- tetragonal CaWMnP2 in I-4m2: PET-OMat-S (machine-learned potential) (remark: doubtful: it relaxed to a cell whose proportions differ from the given one's by over 8%) ΔE_f -0.6 eV atom⁻¹
- tetragonal Be12V in I4/mmm: GGA-PBEsol ΔE_f -0.1 eV atom⁻¹
- Pb2ZnNSb in P21/m: SevenNet-0 (machine-learned potential) ΔE_f 0.2 eV atom⁻¹
- monoclinic ordered Ag4Al1.5Ga1.5 in Pm, Pm order with 67% unlike pairs: r²SCAN ΔE_f 0.0 eV atom⁻¹
- monoclinic ordered K1.5Na0.5AuSb in Pm: r²SCAN ΔE_f -0.6 eV atom⁻¹
- monoclinic ordered Zr0.375Ti0.625Si in Pm: SCAN (remark: doubtful: it includes the strain energy of another functional's geometry) ΔE_f -0.8 eV atom⁻¹
- monoclinic KAgO2 in C2/c: HSE ΔE_f -0.6 eV atom⁻¹
- hexagonal WN in P6_3mc: RPA@r2SCAN ΔE_f 0.0 eV atom⁻¹; vs measured: WN (δ, WC-type, P-6m2): formation enthalpy -24.5 kJ/mol (298 K)
- tetragonal MnCo4In5 in P4/mmm: AM05 (remark: doubtful: it includes the strain energy of another functional's geometry) ΔE_f 0.2 eV atom⁻¹
- hexagonal EuZnBi in P6_3/mmc: r²SCAN ΔE_f -0.5 eV atom⁻¹
- tetragonal ordered MgHf0.5Zr0.5IrGa in P-4m2: revTPSS (remark: doubtful: it includes the strain energy of another functional's geometry) ΔE_f -0.5 eV atom⁻¹
- orthorhombic ordered Al0.5Ga0.5B2 in Fddd: r²SCAN ΔE_f 0.2 eV atom⁻¹